Calculated properties

| formula | space group | case | theory | result |
|---|---|---|---|---|
| NbSn3S2Se3 | P3m1 | - | optB88-vdW | density of states within about 0.2 eV of the Fermi level 0.407 states/eV per atom |
| GaIr2Sc | Fm-3m | - | MS-B86bl | density of states within about 0.2 eV of the Fermi level 0.102 states/eV per atom |
| NiPtY2 | P4/mmm | - | r2SCAN+rVV10 | density of states within about 0.2 eV of the Fermi level 0.601 states/eV per atom; Drude plasma energy (mean over directions) 6.351 eV; Drude plasma energy (in the basal plane) 6.403 eV; Drude plasma energy (along c) 6.247 eV; resistivity times mean free path, ρλ (mean over directions) 8.944 10⁻¹⁶ Ω m²; resistivity times mean free path, ρλ (in the basal plane) 8.743 10⁻¹⁶ Ω m² |
| RuNb3 | Fm-3m | - | r2SCAN | density of states within about 0.2 eV of the Fermi level 0.559 states/eV per atom; mean Fermi velocity 5.485 10⁵ m/s; shear modulus (Hill average) 88.26 GPa; Young's modulus (Hill average) 233.2 GPa; elastic constant C11 388.6 GPa; elastic constant C12 131.9 GPa |
| IrPt2Si3 | P4/mmm | - | HSE06 | density of states within about 0.2 eV of the Fermi level 0.336 states/eV per atom |
| Sc2RuIn | P4/mmm | - | mBEEF | density of states within about 0.2 eV of the Fermi level 0.346 states/eV per atom |
| InGeTe2 | R-3m | +3% biaxial strain in the (0001) plane, other dimensions held | PBEsol | density of states within about 0.2 eV of the Fermi level 0.459 states/eV per atom; mean Fermi velocity 7.088 10⁵ m/s; Drude plasma energy (mean over directions) 5.176 eV; Drude plasma energy (in the basal plane) 5.038 eV; Drude plasma energy (along c) 5.443 eV; resistivity times mean free path, ρλ (mean over directions) 14.95 10⁻¹⁶ Ω m² |
| PtCd3 | Pmmm | on the lattice of PtAu3 | LDA (VWN) | density of states within about 0.2 eV of the Fermi level 0.284 states/eV per atom; mean Fermi velocity 10.46 10⁵ m/s |
| GaCuNi2 | I-4m2 | - | r2SCAN | density of states within about 0.2 eV of the Fermi level 0.523 states/eV per atom; mean Fermi velocity 4.951 10⁵ m/s; Drude plasma energy (mean over directions) 5.693 eV; Drude plasma energy (in the basal plane) 5.053 eV; Drude plasma energy (along c) 6.795 eV; resistivity times mean free path, ρλ (mean over directions) 8.494 10⁻¹⁶ Ω m² |
| ZrCuSe2 | P-3m1 | - | HSE06 | density of states within about 0.2 eV of the Fermi level 0.335 states/eV per atom; mean Fermi velocity 6.418 10⁵ m/s |
| Ga3AgBa | I4mm | (001) biaxial strain, ε = +0.8% | PBEsol | density of states within about 0.2 eV of the Fermi level 0.428 states/eV per atom; energy relative to the unstrained cell 0.526 meV/atom; mean in-plane stress, positive in tension 0.579 GPa |
| ScHfSb | P4/nmm | - | r2SCAN+rVV10 | density of states within about 0.2 eV of the Fermi level 0.762 states/eV per atom |
| RuV5Ge2 | P-4m2 | - | PBEsol | density of states within about 0.2 eV of the Fermi level 0.523 states/eV per atom; shear modulus (Hill average) 123.0 GPa; Young's modulus (Hill average) 311.3 GPa; elastic constant C11 394.6 GPa; elastic constant C12 135.3 GPa; elastic constant C13 122.3 GPa |
| CuZr2Hf | P4/mmm | keeping the HfZr2Ag lattice | PBEsol | density of states within about 0.2 eV of the Fermi level 0.806 states/eV per atom; mean Fermi velocity 2.588 10⁵ m/s; resistivity times mean free path, ρλ (mean over directions) 22.22 10⁻¹⁶ Ω m²; resistivity times mean free path, ρλ (in the basal plane) 19.83 10⁻¹⁶ Ω m² |
| Ga2AgLa | R-3m | - | HSE06 | density of states within about 0.2 eV of the Fermi level 0.378 states/eV per atom; mean Fermi velocity 6.855 10⁵ m/s |
| GaAs | P63/mmc | - | WC | density of states within about 0.2 eV of the Fermi level 0.428 states/eV per atom |
| SrCuGe2Si | I4mm | - | N12 | density of states within about 0.2 eV of the Fermi level 0.218 states/eV per atom |
| ZrLaMg6 | P4/mmm | - | r2SCAN | density of states within about 0.2 eV of the Fermi level 0.549 states/eV per atom |
| AlPt2La | R-3m | - | mBEEF | density of states within about 0.2 eV of the Fermi level 0.541 states/eV per atom; mean Fermi velocity 5.420 10⁵ m/s |
| Zr3SSeTe4 | P3m1 | -1% biaxial strain in the (0001) plane | rVV10 | density of states within about 0.2 eV of the Fermi level 0.271 states/eV per atom; energy relative to the unstrained cell 1.591 meV/atom; mean in-plane stress, positive in tension -0.925 GPa |
| PtMoNb2 | P4/mmm | - | r2SCAN | density of states within about 0.2 eV of the Fermi level 0.886 states/eV per atom; mean Fermi velocity 4.023 10⁵ m/s; Drude plasma energy (mean over directions) 5.394 eV; Drude plasma energy (in the basal plane) 5.205 eV; Drude plasma energy (along c) 5.753 eV; resistivity times mean free path, ρλ (mean over directions) 7.973 10⁻¹⁶ Ω m² |
| Sc2ZrGaC | P4/mmm | - | r2SCAN | density of states within about 0.2 eV of the Fermi level 0.376 states/eV per atom; Drude plasma energy (mean over directions) 3.185 eV; Drude plasma energy (in the basal plane) 2.904 eV; Drude plasma energy (along c) 3.683 eV; resistivity times mean free path, ρλ (mean over directions) 21.07 10⁻¹⁶ Ω m²; resistivity times mean free path, ρλ (in the basal plane) 24.66 10⁻¹⁶ Ω m² |
| Al3IrHf2 | R-3m | - | r2SCAN | density of states within about 0.2 eV of the Fermi level 0.522 states/eV per atom; Drude plasma energy (mean over directions) 4.109 eV; Drude plasma energy (in the basal plane) 3.938 eV; Drude plasma energy (along c) 4.433 eV; resistivity times mean free path, ρλ (mean over directions) 14.55 10⁻¹⁶ Ω m²; resistivity times mean free path, ρλ (in the basal plane) 15.55 10⁻¹⁶ Ω m² |
| W3Ti | Fm-3m | - | r2SCAN-L | density of states within about 0.2 eV of the Fermi level 0.833 states/eV per atom; mean Fermi velocity 5.491 10⁵ m/s |